Calculated properties

When the gas-phase dissociative electron attachment e⁻ + CuCp(NMe3) → Cu(NMe3) + Cp⁻ is calculated with ωB97M-V//ωB97X-D3(BJ) (remark: not checked against measurements), the thermochemical threshold energy at 0 K is 1.53 eV.

We ran transition-state theory on r2SCAN+rVV10 on thiophene adsorbed on amorphous HfO2 film surface with an areal OH density of 6.7/nm² (A = 1.19 nm² per cell) (remark: not checked against measurements; one patch of a glass that a learned potential made) and found that its Arrhenius activation energy of molecular desorption (250 °C) is 0.67 eV, its log10 of the prefactor of molecular desorption in s⁻¹ (250 °C) is 15.9, its log10 of the rate constant of molecular desorption in s⁻¹ (150 °C) is 7.9, its log10 of the rate constant of molecular desorption in s⁻¹ (250 °C) is 9.4, its log10 of the rate constant of molecular desorption in s⁻¹ (350 °C) is 10.4 and its log10 of the rate constant of molecular desorption in s⁻¹ (450 °C) is 11.2.

We ran r2SCAN on an ordered alloy with Si on 1 of 8 N sites in AlN (space group P63mc) (wurtzite structure, neutral Al8N7Si cell of symmetry P3m1, in shear on (10-10) along [-12-10], other stresses relaxed) and found that its true shear stress (at 1.4% shear strain) is 0.43 GPa, its true shear stress (at 3.5% shear strain) is 1.35 GPa, its true shear stress (at 7% shear strain) is 3.51 GPa, its true shear stress (at 10.5% shear strain) is 6.01 GPa, its true shear stress (at 14% shear strain) is 8.53 GPa and its true shear stress (at 17.5% shear strain) is 10.5 GPa.

We ran HSE06 on vanadium on W's site beside O on Se's site in free-standing monolayer 2H-WSe2 (remark: such values missed their lab check) and found that its transition level above valence band (0/-1) is 0.75 eV, its transition level below conduction band (0/-1) is 1.33 eV and its transition level relative to the vacuum level (0/-1) is -4.73 eV.

We ran r2SCAN+rVV10 on Ti(OiPr)4 adsorbed on amorphous Al2O3 with 7.2 OH per nm² (molecular adsorbate, areal density 0.45 nm⁻²) (remark: not checked against measurements; one small patch, and a learned potential made the glass; the surface is metastable, as it has a lower form; a bond of the surface opens) and found that its adsorption energy (negative if bound) is -2.17 eV.

When the reaction Ru(tmm)(CO)3 → Ru(tmm)(CO)2* + CO* (Ru(tmm)(CO)3 = tricarbonyl(trimethylenemethane)ruthenium) on Ru(0001) surface covered by a quarter monolayer of oxygen on hcp sites in a (2×2) pattern (1.01 nm² slab cell, gas phase at 10 Pa) is calculated with transition-state theory on optB88-vdW//r2SCAN+rVV10 (remark: r2SCAN+rVV10 missed its lab check on sticking probabilities), the Arrhenius activation energy of the reaction from the adsorbed state (250 °C) is 0.35 eV, the log10 of the rate constant of the reaction from the adsorbed state in s⁻¹ (250 °C) is 9.8, the log10 of the reverse rate constant in s⁻¹ (250 °C) is 7.2 and the log10 of the forward rate per site in s⁻¹, ignoring the reverse reaction (250 °C) is 4.2.

When the formation of MoO2(NH)Cl* and H* from MoO2(NH2)Cl* on the Mo/N-terminated β-Mo2N(001) slab is calculated with harmonic transition-state theory on r2SCAN+rVV10//rev-vdW-DF2 (remark: the same calculation in rev-vdW-DF2 missed its lab check on barriers), the log10 of the forward rate constant in s⁻¹ (200 °C) is -2.4, the log10 of the forward rate constant in s⁻¹ (300 °C) is 0.4 and the log10 of the forward rate constant in s⁻¹ (400 °C) is 2.3.

We ran B2GP-PLYP-D3(BJ)//ωB97X-D3(BJ) on the gas-phase dissociative ionization e⁻ + HNEtMe → NHEt⁺ (rearranged) + CH3 + 2 e⁻ (parent molecule: ethylmethylamine) (remark: this method's mean absolute error is over its lab check's limit) and found that its thermochemical threshold energy at 0 K is 8.64 eV.

We ran B3LYP-D4/C-PCM on the second transition state in the aqueous cleavage of the Si-C bond of Si(CH2SiH3)2F-CH2SiH3 (a cluster model of SiC or SiCO) by water (3 further explicit waters, in pure water, associative path; at this point: H transfer) and found that its Si-C distance (bond to the leaving group) is 1.955 Å and its magnitude of the imaginary frequency is 317 cm-1.

We ran HSE06 on a C dangling bond with three Si neighbors and an added F atom near the polar 4H-SiC/SiO2 interface in model 3 (C-face (000-1) 4H-SiC under study at interface 2 with SiO2, defect depth 0.9 Å in the 4H-SiC) (remark: one site in one model; the site was built around H, so may be tight; a lower structure may be missing; not checked against measurements) and found that its binding energy (positive if bound) relative to a free F atom (charge 0 before and after) is 3.86 eV, its binding energy (positive if bound) relative to a free F atom (Fermi level at the VBM of 4H-SiC) is 3.86 eV and its binding energy (positive if bound) relative to a free F atom (Fermi level at mid-gap of 4H-SiC) is 3.86 eV.

We ran harmonic transition-state theory on r2SCAN+rVV10//rev-vdW-DF2 on SiH2OC(CH3)(CHC(CH3)(O))* → SiHOC(CH3)(CHC(CH3)(O))* + H* on the Si-terminated PtSi(011) surface (b < a < c) (remark: the same calculation in rev-vdW-DF2 missed its lab check on barriers; an earlier saddle may be higher; no saddle was found on the path) and found that its log10 of the forward rate constant in s⁻¹ (200 °C) is 13.0, its log10 of the forward rate constant in s⁻¹ (300 °C) is 13.1, its log10 of the forward rate constant in s⁻¹ (400 °C) is 13.1 and its log10 of the backward rate constant in s⁻¹ (300 °C, per site at unit coverages) is 6.5.

When one NH3 molecule in densified amorphous SiO2 is calculated with transition-state theory on rev-vdW-DF2 on r2SCAN+rVV10 geometries (remark: not checked against measurements; the glass is a bond-switching model; may hold only below about 10^5 Pa; uncertain by an order of magnitude or more; a real film may be far more permeable; in some cells a lower path may be missing, or one of the path's saddles is unconfirmed, so the barrier may be too low), the log10 of the permeability in mol/(m s Pa) (dilute gas, 25 °C, median over 5 cells) is -36.3.

When the fifth intermediate in the aqueous oxidation of the In-P bond of In(OH)2(H2O)-PH2 (a cluster model of InP) by H2O2 (3 further explicit waters, etchant at 1 mol/L, multistep oxidation; at this point: with the bond whole and a new group other than water on the metal after the oxidant has split) is calculated with B3LYP-D4/C-PCM, the In-P distance (bond to the leaving group) is 2.600 Å.

When gaseous CrBr2 (name: chromium dibromide) is calculated with PBE0-D3(BJ)//ωB97X-D3(BJ) (remark: not checked against measurements), the vertical ionization energy is 9.45 eV, the adiabatic ionization energy is 9.35 eV, the vertical electron affinity is 2.42 eV and the adiabatic electron affinity is 2.76 eV.

When the reaction of Sn(OH)3(OSn(OH)3) with HCl in water to yield SnCl(OH)3 and Sn(OH)4 (1 M undissociated species in pure water, implicit solvent only) is calculated with ωB97M-V/SMD//B3LYP-D4 (remark: checked against only a few measurements), the Gibbs energy of reaction at 25 °C is -66.0 kJ/mol and the electronic energy of reaction is -51.1 kJ/mol.

When an In atom (bonded to 5 O at 2.09 to 2.28 Å) in amorphous 2:1:1 indium-gallium-zinc oxide (defect-free, melt-quenched sample 4) is calculated with r2SCAN (remark: such values missed their lab check, which had only other elements; a learned potential made the glass), the quadrupole coupling C_Q of ¹¹⁵In is 209 MHz and the field-gradient asymmetry η is 0.40.

We ran ωB97X-D3(BJ) on gaseous RhOBr2 (name: dibromooxorhodium) and found that its harmonic wavenumber (mode 1 of 6 in ascending order) is 72 cm-1, its harmonic wavenumber (mode 2 of 6 in ascending order) is 94 cm-1, its harmonic wavenumber (mode 3 of 6 in ascending order) is 188 cm-1, its harmonic wavenumber (mode 4 of 6 in ascending order) is 278 cm-1, its harmonic wavenumber (mode 5 of 6 in ascending order) is 337 cm-1 and its harmonic wavenumber (mode 6 of 6 in ascending order) is 1061 cm-1.

We ran CCSD(T) with measured sublimation enthalpies and rev-vdW-DF2's formation energy of the solid on the reaction Ru(acac)2(CO)2(g) + 4 [AlH(CH3)2]2(g) → RuAl6(s) + 2 Al(acac)(CH3)2(g) + 2 CO(g) + 4 H2(g) + 12 CH3(g) (acac: acetylacetonate) and found that its reaction enthalpy at 298 K is 17.34 eV.

When N2O on Si(100)-(2×1) with each dimer atom capped by a single Cl (coverage 0.85 per nm², reacted: split into N2 (unbound) and O (on Si), 1 N-O bond opened) is calculated with rev-vdW-DF2//r2SCAN+rVV10 (remark: not checked against measurements; other products may be lower), the reactive adsorption energy from the gas (negative if exothermic) is -4.41 eV.

We ran RPBE-D3//r2SCAN+rVV10 on acetylacetone (enol) adsorbed on β-Si3N4(0001) with 6.0 NH2 and 6.0 NH per nm² (molecular adsorbate, areal density 0.67 nm⁻²) (remark: not checked against measurements; at best metastable, as a reacted form is lower in r2SCAN+rVV10) and found that its adsorption energy (negative if bound) is -0.54 eV.

When an O atom (bonded to 1 Ga and 3 Zn at 1.83 to 2.15 Å) in amorphous InGaZnO4 of low density (5.24 g/cm³) (defect-free, quenched sample 4) is calculated with r2SCAN with semicore states (remark: such values missed their lab check; a learned potential made the glass), the quadrupole coupling C_Q of ¹⁷O is 3.30 MHz.

When a substrate-free layer, 1.06 nm thick, parallel to the (110) plane of IrAl (space group Pm-3m) (slab of 5 atomic layers, ordered N adlayer (7.9 atoms/nm²) on the top surface) is calculated with PBEsol on rescaled r2SCAN geometries (remark: not checked against measurements), the adsorption energy per N atom (against ½ N2, negative if bound, without zero-point energy) is 0.51 eV.

We ran transition-state theory on optB88-vdW//r2SCAN+rVV10 on the reaction N-H* + SiMe3(NMe2) → N-SiMe3* + HNMe2 (SiMe3(NMe2) = (dimethylamino)trimethylsilane) on NH2/OH/NH-terminated amorphous Si2N2O (1.7, 3.4 and 3.4 groups/nm², respectively) (1.18 nm² slab cell, gas phase at 10 Pa) (remark: r2SCAN+rVV10 missed its lab check on sticking probabilities; its edge-sharing tetrahedra may be unusually reactive; one patch of a glass that a learned potential made; the slab has a lower form; with estimated vibrations) and found that its log10 of the rate constant of the reaction from the adsorbed state in s⁻¹ (250 °C) is -0.4.

When interstitial hydrogen near the interface of a HfO2/SiO2 stack on Si0.75Ge0.25(001) strained to the Si lattice (defect 0.5 Å deep in Si0.75Ge0.25 from interface 4, bottom (001) face adjoining SiO2, attached to 1 Si when its charge is +1 and 1 Si when it is -1) is calculated with HSE06 (remark: one site in one model; this method missed its lab check), the transition level above valence band of Si0.75Ge0.25 (+1/-1) is 0.44 eV, the transition level below conduction band of Si0.75Ge0.25 (+1/-1) is 0.47 eV, the transition level above valence band of amorphous HfO2 (+1/-1) is 3.95 eV, the transition level below conduction band of amorphous HfO2 (+1/-1) is 1.61 eV, the transition level above valence band of amorphous SiO2 (+1/-1) is 4.52 eV and the transition level below conduction band of amorphous SiO2 (+1/-1) is 2.96 eV.

When B-substituted wurtzite GaN (8.33% cation-site substitution) ((0001) growth plane, +2% biaxial strain, disorder represented by a single quasi-random Ga44B4N48 supercell) is calculated with r2SCAN (remark: not checked against measurements), the static permittivity perpendicular to c (at fixed strain) is 10.62 and the static permittivity along c (at fixed strain) is 11.13.

We ran LAK on r2SCAN geometries on an O atom (bonded to 4 In; 3.09 Å from the defect) at interstitial H (charge +1; as a hydroxyl; nearest metals In at 2.6 Å, In at 2.7 Å, In at 2.8 Å, Ga at 2.8 Å and In at 3.0 Å) in amorphous 3:1:1 indium-gallium-zinc oxide (remark: such values missed their lab check; a learned potential made the glass; the sign means little, as η is near 1) and found that its quadrupole coupling C_Q of ¹⁷O is 0.91 MHz.

We ran r2SCAN on near-interface trivalent silicon (two Si back bonds, one O back bond), Al2O3 on Si(001) (0.6 Å into the Si from interface 1, the upper (001) face of Si against Al2O3, total charge 0, reaction: Si• + H2O → Si-OH + H) (remark: one path at one site in one model; the released atom ends up bonded, not free; an end point may not be fully relaxed; more than one step, with one saddle converged; the path dips below its start; not checked against measurements) and found that its forward barrier is 0.25 eV.

We ran PBEsol (partly with r2SCAN force constants) + T-matrix on a substitutional copper impurity in carbon (space group Fd-3m) (neutral defect with 3 unpaired electrons) (remark: not checked against measurements; leaves out scattering by the defect's spin or reorientation; from a small supercell, whose images affect the defect strongly) and found that its resonant phonon-scattering frequency is 7.0 THz.

We ran transition-state theory on PBEsol with r2SCAN+rVV10's prefactor on a single Cu adatom on Mo(110) with Bi in a quarter of its top layer (remark: not checked against measurements; the added element's arrangement is assumed; the prefactor is assumed, and may be tenfold off) and found that its rate per path of exchange with a surface atom (25 °C) is 9.6e-10 s⁻¹, its rate per path of exchange with a surface atom (100 °C) is 2.5e-05 s⁻¹, its rate per path of exchange with a surface atom (250 °C) is 2.7 s⁻¹ and its rate per path of exchange with a surface atom (400 °C) is 1600 s⁻¹.

When the Σ75 (7-51)[11-2] symmetric tilt grain boundary in rock-salt TiC is calculated with PBEsol (remark: not checked against measurements), the grain boundary energy is 2.369 J/m².

We ran r2SCAN+rVV10 on the reaction Te (adatom) + Si (top layer) → Te (top layer) + Si (adatom) (an adatom's exchange into the top layer) on clean Si(001)-2×1, strained by −3.0% in its plane (2.22 nm² cell) and found that its zero-point correction to the activation barrier is -0.04 eV and its zero-point correction to the reaction energy is -0.03 eV.

When the zirconium–rhodium neutral-atom pair in isolation (putative electronic ground state) is calculated with scalar-relativistic r2SCAN, the highest occupied orbital energy (0.7 Å apart) is -3.34 eV, the highest occupied orbital energy (0.8 Å apart) is -3.23 eV, the highest occupied orbital energy (0.9 Å apart) is -3.04 eV, the highest occupied orbital energy (1 Å apart) is -3.05 eV, the highest occupied orbital energy (1.1 Å apart) is -3.08 eV and the highest occupied orbital energy (1.2 Å apart) is -3.09 eV.